DFT results

At the r2SCAN meta-GGA level, substitutional Ni on the Al site in A15 Nb3Al (space group Pm-3n) (1/8 substitution) shows a density of states within about 0.4 eV of the Fermi level of 1.159 states/eV per atom. At the r2SCAN+SOC level, Ti4In9Hg (space group Pm) (two widely spaced dopants) (remark: doubtful: the average over energy may be far from the value at the Fermi level itself, and can even change the other way) shows a density of states within about 0.4 eV of the Fermi level of 0.678 states/eV per atom. According to r2SCAN meta-GGA, Y2TeS (space group R3m) (remark: doubtful: the average over energy may be far from the value at the Fermi level itself, and can even change the other way) has a density of states within about 0.4 eV of the Fermi level of 0.293 states/eV per atom. According to HSE06 hybrid DFT, P substituting for S (next to 3 Re) in Re3SnS4Te4 (space group R3m) (1 in 16) has a density of states within about 0.4 eV of the Fermi level of 0.319 states/eV per atom. At the MS0 level, PtAg5 (space group P-6m2) (remark: doubtful) shows a density of states within about 0.4 eV of the Fermi level of 0.351 states/eV per atom. At the DFT (PBEsol) level, F substituting for O (3-fold site) in SrCu2O3 (space group Cmmm) (5.56% F) shows a density of states within about 0.4 eV of the Fermi level of 0.315 states/eV per atom. At the r2SCAN+D3(BJ) level, Ta3WS6Te2 (space group P1) shows a density of states within about 0.4 eV of the Fermi level of 0.483 states/eV per atom. At the r2SCAN meta-GGA level, 1T-PtTe2 shows a density of states within about 0.4 eV of the Fermi level of 0.374 states/eV per atom. According to DFT (PBEsol), Zr2TiCo2Si3 (space group Cmc21) has a density of states within about 0.4 eV of the Fermi level of 0.782 states/eV per atom and an energy of mixing from Zr3Co2Si3 and Ti3Co2Si3 in the Cmcm structure of 11.96 meV/atom. According to DFT (PBEsol), Fe3Pd5 (space group Cmmm) has a density of states within about 0.4 eV of the Fermi level of 0.864 states/eV per atom, a spin polarisation near the Fermi level of -58.59 %, a largest spin moment on one atom of 3.055 μB, a magnetocrystalline anisotropy (positive for an easy axis) of 0.026 meV/atom, a magnetocrystalline anisotropy per volume (positive for an easy axis) of 0.305 MJ/m³ and an orbital moment of the most magnetic element of 0.059 μB. According to r2SCAN meta-GGA, substitutional Ge on the Si site in V4SiSb2 (space group C2/c) (1/4 substitution) has a density of states within about 0.4 eV of the Fermi level of 0.783 states/eV per atom. At the DFT (PBEsol) level, substitutional N on the O site in melanothallite (Cu2OCl2) (1/6 substitution) shows a density of states within about 0.4 eV of the Fermi level of 0.638 states/eV per atom. According to r2SCAN meta-GGA, Li substituting for Pd in LaPd2Al3 (space group P6/mmm) (1 in 12) has a density of states within about 0.4 eV of the Fermi level of 0.435 states/eV per atom. At the r2SCAN+rVV10 level, substitutional Sb on the Te site (site 1 of 3) in NbW3S5Te3 (space group P3m1) (1/12 substitution) shows a density of states within about 0.4 eV of the Fermi level of 0.371 states/eV per atom. At the HISS level, substitutional C on the N site (site 4 of 4) in Mo7RuN8 (space group P3m1) (1/16 substitution) shows a density of states within about 0.4 eV of the Fermi level of 0.267 states/eV per atom. According to SOGGA, Hf6Co4SiGe5 (space group Cm) has a density of states within about 0.4 eV of the Fermi level of 0.642 states/eV per atom and an energy of mixing from Hf3Co2Si3 and Hf3Co2Ge3 in the Cmcm structure of -9.869 meV/atom. According to DFT (PBEsol), Hf3ZrTi2N6 (space group P1) has a density of states within about 0.4 eV of the Fermi level of 0.362 states/eV per atom. According to DFT (PBEsol), Ir2Rh (space group I41/amd) has a density of states within about 0.4 eV of the Fermi level of 1.052 states/eV per atom. At the r2SCAN meta-GGA level, a neutral vacant Mg site in MgZrCo2 (space group Fm-3m) (simulation box of 32 atoms) shows a density of states within about 0.4 eV of the Fermi level of 0.494 states/eV per atom. According to AM05, La2Sc4As2S (space group Cm) has a density of states within about 0.4 eV of the Fermi level of 1.032 states/eV per atom. According to HSE12s, a neutral Sb-on-Ti antisite defect in Sc2Ti2BiSb (space group I4mm) (simulation box of 30 atoms) has a density of states within about 0.4 eV of the Fermi level of 0.745 states/eV per atom. At the DFT (PBEsol) level, substitutional Mn on the Fe site (next to 4 Fe and 4 Ni) in Fe6Co2PtNi (space group P4mm) (x_Mn = 8.33%) shows a density of states within about 0.4 eV of the Fermi level of 0.936 states/eV per atom, a spin polarisation near the Fermi level of -29.61 %, a net spin moment of the cell of 40.4 μB and a largest spin moment on one atom of 2.917 μB. According to HSE12s, Sc4IrNiCu2 (space group R-3m) has a density of states within about 0.4 eV of the Fermi level of 0.539 states/eV per atom. According to WC, substitutional Ga on the Al site (site 4 of 5) in Ag2Cu5Al5 (space group P3m1) (x_Ga = 20%) has a density of states within about 0.4 eV of the Fermi level of 0.308 states/eV per atom. At the HSE06 hybrid DFT level, a neutral vacant Si site in CoAl6Si2 (space group P31m) (simulation box of 27 atoms) shows a density of states within about 0.4 eV of the Fermi level of 0.258 states/eV per atom. According to HSEsol, a neutral Zr-on-Hf antisite defect in Hf3Zr7Ga3Sb3 (space group P-62m) (simulation box of 32 atoms) has a density of states within about 0.4 eV of the Fermi level of 0.433 states/eV per atom. According to r2SCAN meta-GGA, C substituting for B (site 3 of 3) in GdB4 (space group P4/mbm) (1 in 32) has a density of states within about 0.4 eV of the Fermi level of 0.131 states/eV per atom, a spin polarisation near the Fermi level of -17.73 %, a net spin moment of the cell of 55.91 μB and a largest spin moment on one atom of 6.992 μB. According to DFT (PBEsol), a neutral Ir-on-La antisite defect in LaIrAl6 (space group P4/mmm) (simulation box of 32 atoms) has a density of states within about 0.4 eV of the Fermi level of 0.450 states/eV per atom. According to DFT (PBEsol), Ni3Si4 (space group P-1) has a density of states within about 0.4 eV of the Fermi level of 0.324 states/eV per atom. According to HSE06 hybrid DFT, a neutral Sr interstitial in SrMgIrO6 (space group P312) (27-atom cell) (remark: doubtful: the run may have ended in a false, metastable or unconverged electronic or spin state) has a density of states within about 0.4 eV of the Fermi level of 0.269 states/eV per atom. At the r2SCAN meta-GGA level, Fe7Al4Ge6 (space group Im-3m) (remark: doubtful) shows a density of states within about 0.4 eV of the Fermi level of 0.420 states/eV per atom, a spin polarisation near the Fermi level of -52.38 % and a largest spin moment on one atom of 2.026 μB. At the DFT (PBEsol) level, Hf3ZrTa2W2Si4 (space group Pm) shows a density of states within about 0.4 eV of the Fermi level of 0.281 states/eV per atom and an energy of mixing from Hf2TaWSi2 and Zr2TaWSi2 in the Pmn21 structure of 0.074 meV/atom.